DFT results

reaction AlCpCl* → AlCl* + (Cp)* on Al/Cu-terminated η2-CuAl(001) (axes b < c < a)
functional: rev-vdW-DF2
aluminum-carbon distance in the activated complex (bond being broken): 2.58 Å
magnitude of the TS imaginary frequency with the slab atoms held fixed: 33 cm⁻¹
q_ads(TS), net Bader charge: -0.82 e
E_ZPE(TS) − E_ZPE(IS): -0.05 eV